Simulation summary

reaction IrF* → Ir* + F* on Al/Ir-terminated IrAl(110) precovered with 15.6 Al per nm², 1.02 nm² cell by optB88-vdW//rev-vdW-DF2 (remark: this method puts whole depositions too far uphill; the surface itself rearranges) → surface reaction energy ΔE, each adsorbate in its own cell -0.87 eV
SiCl2SiCl3* dissociating to SiCl3* + SiCl2* on Si/Ti-terminated C54 TiSi2(131) in the a < b < c axis convention by r2SCAN+rVV10//rev-vdW-DF2 (remark: not checked against measurements) → surface reaction energy ΔE, each adsorbate in its own cell -1.66 eV
the reaction Pt(CH3)2(cod)* → Pt(CH3)2* + cod* on Pt(111), cod: 1,5-cyclooctadiene by rev-vdW-DF2 (remark: this method puts whole depositions too far uphill) → surface reaction energy ΔE, each adsorbate in its own cell -0.49 eV
Si(001)-(2×1) reconstructed surface with no other adsorbates, reaction CH3* + H* → CH4(g) (recombinative desorption) at facing atoms of two dimer rows (Si-CH3 and Ge-H), 2.36 nm² cell by r2SCAN+rVV10 (remark: not checked against measurements; a bare dimer is flat rather than buckled in some state; a structure isn't fully relaxed) → surface reaction energy before desorption of the gaseous product 1.60 eV